First-principles data

Compound & Space group & Case & Method & Remark & Result \\
\hline
Ga$_{5}$Al$_{2}$P$_{7}$ & R3m & neutral interstitial Li atom (Li$_{\mathrm{i}}$), 42-atom simulation cell & r2SCAN+D4 & doubtful & M$_{tot}$ per cell 0.000 μ_B; largest atomic spin magnetic moment 0.000 μ_B \\
(11-20) ordered In$_{0.5}$Al$_{0.5}$As surface & P3m1 & slab thickness = 16.6 Å & DFT-LDA & doubtful: it includes the strain energy of another functional's geometry & surface energy per unit area 0.65 J m⁻² \\
La$_{2}$Ag$_{4}$ZnAl$_{3}$ & C222 & neutral La interstitial (La$_{\mathrm{i}}$), 30-atom supercell, referenced to the pure elements & PET-MAD-S 1.6 (machine-learned potential) & - & defect formation energy 2.96 eV \\
Ni$_{5}$AuCu$_{2}$In$_{4}$ & P3m1 & Co substitutional on Cu (Co$_{\mathrm{Cu}}$) (next to 3 Au, 5 In and 6 Ni), substitution level 1/6 & DFT (PBEsol) & - & density of states within about 0.4 eV of the Fermi energy 0.598 states/eV per atom; near-E$_{F}$ spin polarization -13.51 %; largest atomic spin magnetic moment 1.344 μ_B \\
MgScNO & P4/mmm & - & SevenNet-l3i5 (machine-learned potential) & - & B$_{0}$ 166 GPa \\
TiTa$_{2}$NiSi$_{4}$ & Pmm2 & Hf substitutional on Ti (Hf$_{\mathrm{Ti}}$), substitution level 1/4 & HSE06 hybrid DFT & - & density of states within about 0.4 eV of the Fermi energy 0.414 states/eV per atom \\
Li$_{2}$HPS$_{4}$ & P1 & - & PET-OMAD-S (machine-learned potential) & - & average volume per atom 18.1 Å^3/atom \\
monoclinic Ca1 Cl4 Mn1 & P2/m & nanosheet, number of layers: 1 & rVV10 & - & cleavage energy E$_{cl}$ 0.22 J m⁻² \\